Simulation summary

formula & space group & case & functional & remark & result \\
\hline
amorphous Si2N2O with 1.7 NH2, 3.4 OH and 3.4 NH per nm² & - & etch step (*N)(*O)2Si(NH2) + HF(g) + HF(g) → (*N)(*O)SiF(NH2) + *OH + HF(g) (HF breaking the Si-O back bond, with a second HF as the proton's relay), at the Si that starts bonded to O at 1.63, O at 1.64, N at 1.71 and N at 1.72 Å, whose 1.63 Å bond breaks, 1.18 nm² cell & HSE06-D3(BJ)//r2SCAN+rVV10 & not checked against measurements; one patch of a glass that a learned potential made; one site of one small amorphous model; the surface is metastable, as it has a lower form & co-adsorption energy of both molecules before reaction (negative if bound) -1.64 eV; reaction energy (from the separated reactants to the separated products, at the best site found) -0.61 eV \\
clean GaN(10$\bar{1}$0) surface & - & Al atom (in C2H5Al; bonded to C, and to 2 N and Ga of the surface) of reacted AlEt3 (split into C2H5Al (on Ga and N) and 2 × C2H5 (on Ga)), θ = 1.01 nm⁻² & HSE06 ΔSCF on r2SCAN+rVV10 geometries & its lab check passed, but had no case like this; its calibration, in a metal, may not carry over; other products may be lower & core-level Al 2p3/2 binding energy (from the vacuum level of the adsorbate-free surface, calibrated to one measured line) 79.07 eV \\
BeO in the flat-layer P6_3/mmc-type hexagonal structure (planarity imposed), 16.7% of cation sites occupied by Mg & - & stress-free, Be$_{40}$Mg$_8$O$_{48}$ SQS supercell, one configuration & r2SCAN+rVV10 & - & effective coordination number of Be 3.0; mean bond length of Be 1.581 Å; effective coordination number of Mg 4.0; mean bond length of Mg 1.913 Å; effective coordination number of O 2.7; mean bond length of O 1.592 Å \\
clean alpha-Al$_2$O$_3$ (1$\bar{1}$02) & - & ordered monolayer of the sulfonic acid C4H10O3S (R-SO3H → RSO3* + H*, R = butyl, H* on a surface anion), 4.11 × 10¹⁴ molecules/cm², 1 per cell & rev-vdW-DF2 & this kind of calculation missed its lab check; such tilts were far too large & tilt of the tails from the surface normal 41 degrees \\
amorphous indium-zinc oxide (5:1 In:Zn) & - & In atom (neighbours O at 2.13, 2.17, 2.20, 2.34 and 2.42 Å; H at 1.80 Å; nearest metal In at 3.23 Å; 1.8 Å from the defect) at an O vacancy holding two H (charge 0; as two H on metals; the missing O was bonded to 3 In; nearest metals In at 2.0 Å, In at 2.3 Å, In at 2.5 Å, Zn at 2.9 Å and In at 3.4 Å) & HSE06 on r2SCAN geometries & such values missed their lab check, which had only other elements; a learned potential made the glass & quadrupole coupling C_Q of ¹¹⁵In 350 MHz; field-gradient asymmetry η 0.48 \\
diamond-cubic Ge & Fd$\bar{3}$m & complex formed by substitutional P and substitutional Bi, at the measured lattice, charge +1, spin 1/2, about Cs symmetry, nucleus: Ge with 4 Ge at 2.43 to 2.44 Å, 3.76 Å from the atom with the most spin, mean of 2 alike & r2SCAN on HSE06 geometries & this charge is never the stable one & net spin on the atom (in its Voronoi cell) 0.011 electrons \\
CF$_3$ adsorbed at the bare ($\bar{1}$11) face of monoclinic ZrO$_2$ & - & associative (non-dissociative) adsorption at 0.75 nm⁻² & r2SCAN+rVV10 & not checked against measurements; at best metastable, as a reacted form is lower in r2SCAN+rVV10 & adsorption energy (negative if bound) -1.57 eV \\
RP Ba$_4$Zr$_3$O$_{10}$ & - & (001) film at +2% biaxial strain, space group Cmce, the ideal Ruddlesden-Popper cell's axes a ≤ b, single domain at 0 K and fixed strain & GGA-PBEsol & not checked against measurements; its symmetry isn't settled & lowest principal static permittivity 26.1; middle principal static permittivity 81.8; highest principal static permittivity 212 \\
HOCl + GeH(OH)$_2$(GeH$_3$) → HCl + GeH(OH)$_2$(OGeH$_3$) (in water) & - & in pure water, 1 M undissociated molecules, continuum solvation only & ωB97M-V/C-PCM//B3LYP-D4 & checked against only a few measurements & Gibbs energy of reaction at 25 °C -292.1 kJ/mol \\
amorphous In-Ga-Zn oxide (In:Ga:Zn = 2:3:1) & - & H atom (neighbours Ga at 1.62 Å (which has 3 O), Ga at 1.98 Å (4 O); nearest O at 2.58 and 2.62 Å) at an O vacancy holding one H (charge 0; as H on metal; the missing O was bonded to 1 In and 2 Ga; nearest metals Ga at 1.8 Å, Ga at 2.0 Å, In at 2.5 Å, In at 2.6 Å and Ga at 3.5 Å) & HSE06 on r2SCAN geometries & a learned potential made the glass; it may ionize in a larger cell; this form is never the stable one in HSE06 & net s spin on the atom (in its PAW sphere) 0.003 electrons \\
gas-phase silylation reaction InF$_3$ + SiHCl$_3$ → In(SiCl$_3$)F$_2$ + HF & - & - & PBE0-D3(BJ)//ωB97X-D3(BJ) & not checked against measurements & activation enthalpy at 298 K (from separated reactants, singlet path) 69.4 kJ/mol \\
outward diffusion of N at the stepped Rh(211) surface & - & the most weakly bound atom of an adsorbed layer of 5.6 N atoms/nm² (4 per cell), with the others left on the surface, from its most stable site up to 2.15 Å deep to that on the surface & rev-vdW-DF2 + harmonic transition-state theory & not checked against measurements & log10 of the rate constant in s⁻¹ (200 °C) 10.6; log10 of the rate constant in s⁻¹ (300 °C) 11.1; log10 of the rate constant in s⁻¹ (400 °C) 11.4 \\
amorphous gallium-zinc oxide (1:5 Ga:Zn) & - & O atom (bonded to 1 Ga and 2 Zn; 3.04 Å from the defect) at an O vacancy holding one H (charge -1; as H on metal; the missing O was bonded to 4 Zn; nearest metals Zn at 1.9 Å, Zn at 2.0 Å, Zn at 2.1 Å, Zn at 2.2 Å and Zn at 3.4 Å) & r²SCAN & such values missed their lab check; a learned potential made the glass; it may ionize in a larger cell; metals trap two of the electrons, and in HSE06 such forms are almost never as stable as charge +1 & quadrupole coupling C_Q of ¹⁷O 5.36 MHz; field-gradient asymmetry η 0.18 \\
clean AlN(10$\bar{1}$0) surface & - & C atom (in C2H5; bonded to 3 H and C) of the adsorbed product of the step ZnEt2 → ZnEt* + Et*, θ = 1.08 nm⁻² & r2SCAN ΔSCF on r2SCAN+rVV10 geometries & its lab check passed, but had no case like this; the product may have lower forms & core-level C 1s binding energy (from the vacuum level of the adsorbate-free surface, calibrated to one measured line) 289.53 eV \\
α-quartz SiO$_2$ & - & complex formed by a S-for-O substitution and a C-for-Si substitution, charge -1, spin 1/2, about C1 symmetry, nucleus: Si with 4 O at 1.60 to 1.62 Å, 2.92 Å from the atom with the most spin & HSE & a lower, rearranged state exists; the isotropic part lacks core polarization & isotropic ²⁹Si hyperfine coupling a -33.4 MHz; axial ²⁹Si hyperfine coupling b (A∥ = a + 2b) -3.06 MHz \\
monoclinic HfO$_2$ & - & complex formed by a Sc-for-Hf substitution and a F-for-O substitution, charge +1, spin 1/2, on the O site with 3 Hf at a mean 2.08 Å, about C1 symmetry, nucleus: O with 3 Hf at 2.04 to 2.19 Å, 2.69 Å from the atom with the most spin & PBEsol on HSE06 geometries & - & isotropic ¹⁷O hyperfine coupling a -7.10 MHz; axial ¹⁷O hyperfine coupling b (A∥ = a + 2b) -13.3 MHz; quadrupole coupling eQVzz/h of ¹⁷O -1.49 MHz; net spin on the atom (in its Voronoi cell) 0.086 electrons \\
gas-phase HI activation by IrCl(CO)$_3$ through oxidative addition to yield IrHClI(CO)$_3$ & - & - & transition-state theory with Eckart tunneling on ωB97M-V//ωB97X-D3(BJ) & this method missed its lab check on rates; may be far slower at low pressure & log10 of the reaction probability per collision (100 °C, high-pressure limit) -8.9; log10 of the reaction probability per collision (200 °C, high-pressure limit) -8.0; log10 of the reaction probability per collision (300 °C, high-pressure limit) -7.4; log10 of the reaction probability per collision (400 °C, high-pressure limit) -7.0 \\
aqueous cleavage of the Si-O bond of Si-OH at a corner of the cube Si8O12, whose other corners bear H (a cluster model of SiO2) by water (helped by H3PO4) & - & extra explicit waters: 3, etchant: 1 M, mechanism: associative, path: alternative to the lowest found & r2SCAN-D4/SMD//B3LYP-D4 & this method missed its lab check & Gibbs energy barrier at 25 °C (largest rise from the reactants or any minimum reached first) 73.3 kJ/mol \\
amorphous indium-gallium oxide (1:1 In:Ga) & - & O atom (neighbours Ga at 2.01 Å (which has 5 O), Ga at 2.02 Å (5 O), In at 2.22 Å (6 O), In at 2.25 Å (4 O); 4.38 Å from the defect) at an O vacancy holding one H (charge 0; as H on metal; the missing O was bonded to 1 In and 2 Ga; nearest metals In at 2.1 Å, Ga at 2.1 Å, Ga at 2.2 Å, Ga at 3.1 Å and In at 3.4 Å) & HSE06 on r2SCAN geometries & not checked against measurements; a learned potential made the glass; this form is never the stable one in HSE06 & isotropic ¹⁷O hyperfine coupling -43.6 MHz; principal ¹⁷O hyperfine value (smallest in size) -33.0 MHz; principal ¹⁷O hyperfine value (middle in size) -33.1 MHz; principal ¹⁷O hyperfine value (largest in size) -64.6 MHz \\
orthorhombic MoN & Pnma & B in an interstitial position, lowest-energy site, kick-out configuration with B on the N site, B coordinated by 1 N, host N displaced from lattice sites & r²SCAN & - & shortest B-N distance 1.35 Å; distance of B from the nearest ideal N site (a vacated one) 0.36 Å \\
tetragonal ZnMgSe$_2$ & P$\bar{4}$m2 & As-for-Zn substitution, ordered compound, μ$_i$ set to the pure elements & HSE & not checked against measurements & formation energy with Fermi level in mid gap 3.02 eV; most stable charge with Fermi level in mid gap 1 e; formation energy with Fermi level at valence band top (charge +2) 1.24 eV; formation energy with Fermi level at valence band top (charge +1) 1.55 eV; formation energy with Fermi level at valence band top (charge 0) 3.44 eV; formation energy with Fermi level at valence band top (charge -1) 5.79 eV \\
BAs (F-43m) with Cd on 3.12% of the B sites (1.1×10²¹ cm⁻³) & - & periodic array of neutral dopants, at the undoped r2SCAN lattice, no spin-orbit coupling & HSE06 on r2SCAN geometries & not checked against measurements & calculated band gap of the undoped host 1.820 eV \\
reaction AlH(CH3)2* → AlH(CH3)* + CH3* on Al-terminated RuAl(100) precovered with 1.9 dmbd per nm² & - & 1.61 nm² cell, dmbd: 2,3-dimethylbutadiene & harmonic transition-state theory on r2SCAN+rVV10//rev-vdW-DF2 & the same calculation in rev-vdW-DF2 missed its lab check on clean surfaces' barriers & log10 of the forward rate constant in s⁻¹ (200 °C) 4.0; log10 of the forward rate constant in s⁻¹ (300 °C) 5.6; log10 of the forward rate constant in s⁻¹ (400 °C) 6.7; log10 of the reaction probability per collision from the gas (300 °C, if the layer doesn't block it) 0.0 \\
Ga segregated at the Σ9 (221)[1$\bar{1}$0] symmetric tilt grain boundary in bcc Mo & - & most stable site, solute coverage of 1 atom per 0.89 nm² & r²SCAN & - & shortest Ga-Mo distance from the solute 2.45 Å; Bader charge of the Ga solute -0.45 e; Voronoi volume of the Ga solute 14.7 Å³ \\
SiH$_3$ adsorbate on a tetragonal WSi$_2$(112) slab with Si termination and a pre-existing F adlayer of 16.9 atoms nm⁻² & - & surface cell area 1.24 nm² & rev-vdW-DF2 & this method missed its lab check on clean surfaces; the surface itself rearranges; the layer rearranges into a higher form than its reference, and a lower one may exist; an adsorbed state may be short-lived; the layer has a lower arrangement that the search missed; may include a further rebuilding of the surface & change in adsorption energy from the clean surface (positive if weaker) 1.20 eV \\
gaseous TiCl4(OMe2) & - & name: tetrachloro(dimethyl ether)titanium & G0W0@ωB97X-D3(BJ)//ωB97X-D3(BJ) & not checked against measurements & binding energy of occupied level 1 (counted from the highest, with levels of like energy grouped) 11.0 eV; binding energy of occupied level 2 (counted from the highest, with levels of like energy grouped) 11.4 eV; binding energy of occupied level 3 (counted from the highest, with levels of like energy grouped) 11.5 eV; binding energy of occupied level 4 (counted from the highest, with levels of like energy grouped) 11.8 eV; binding energy of occupied level 5 (counted from the highest, with levels of like energy grouped) 12.3 eV; binding energy of occupied level 6 (counted from the highest, with levels of like energy grouped) 12.7 eV \\
amorphous In-Ga-Zn oxide (In:Ga:Zn = 1:1:2) & - & Ga atom (neighbours O at 1.81, 1.86, 1.87 and 1.88 Å; nearest metal Ga at 3.06 Å; 2.45 Å from the defect) at interstitial H (charge +1; as a hydroxyl; nearest metals Ga at 2.5 Å, Zn at 2.6 Å, Ga at 2.7 Å, In at 2.7 Å and In at 2.8 Å) & HSE06 ΔSCF on r2SCAN geometries & not checked against measurements; a learned potential made the glass; includes a lasting rearrangement of the glass; without the cell's charged background, about 0.2 eV higher per unit of positive charge & core-level Ga 2p binding-energy shift (relative to its element's mean in the defect-free film) 0.52 eV \\
wurtzite-type MgO supercell (16 f.u.) with 8 Be substituting for Mg & - & single quasirandom atomic arrangement, relaxed to σ$_{ij}$ = 0 & LDA & not checked against measurements; the rock-salt cell is probably only metastable; the rock-salt cell is far from its ideal form; the wurtzite cell's phonons weren't tested & energy relative to the rock-salt phase -53.0 meV per formula unit \\
gaseous MoMeF & - & name: fluoro(methyl)molybdenum & G0W0@ωB97X-D3(BJ)//ωB97X-D3(BJ) & not checked against measurements & binding energy of occupied level 13 (counted from the highest, with levels of like energy grouped) 14.7 eV; binding energy of occupied level 14 (counted from the highest, with levels of like energy grouped) 21.8 eV; binding energy of occupied level 15 (counted from the highest, with levels of like energy grouped) 34.4 eV \\
the transition state of the gas-phase abstraction AlH(CH3)2 + CF3 → Al(CH3)2 + CHF3 & - & doublet path & ωB97X-D3(BJ) & - & magnitude of the imaginary frequency 908 cm-1; Al-C distance (additional bond between the two reactants) 2.66 Å; Al-C Mayer bond order (additional bond between the two reactants) 0.15; Al-F distance (additional bond between the two reactants) 2.11 Å; Al-F Mayer bond order (additional bond between the two reactants) 0.27; total Hirshfeld charge on the first reactant's atoms 0.02 e \\
amorphous gallium-zinc oxide (1:1 Ga:Zn) & - & O atom (bonded to 2 Ga and 1 Zn; 2.94 Å from the defect) at interstitial H (charge +1; as a hydroxyl; nearest metals Zn at 2.3 Å, Ga at 2.6 Å, Ga at 2.6 Å, Zn at 2.6 Å and Zn at 2.7 Å) & HSE06 on r2SCAN geometries & such values missed their lab check; a learned potential made the glass & quadrupole coupling C_Q of ¹⁷O 5.81 MHz \\
(100) surface of TiN, initially bare, where 2.8 N per nm² are each replaced by 2 O & - & recoil ejection of TiO3 from the surface, 19.26 eV outward normal kick, whole TiO$_3$ moiety with shared ligands, anchored by 3 Ti-N and 8 O-Ti bonds, Ti 1.64 Å below the highest atom, 0.71 nm² cell, 0 K, 1 trajectory & r2SCAN molecular dynamics & - & kinetic energy of the TiO3 along the normal (at 98.7 fs) 1.81 eV; kinetic energy of the TiO3 along the normal (at 127.68 fs) 1.22 eV; kinetic energy of the TiO3 along the normal (at 161.36 fs) 1.09 eV \\